Ti-Ag-Li compound Ti2AgLi [P4mm, No. 99]
functional: DFT-PBE
density of states within about 0.4 eV of the Fermi energy: 0.602 states/eV per atom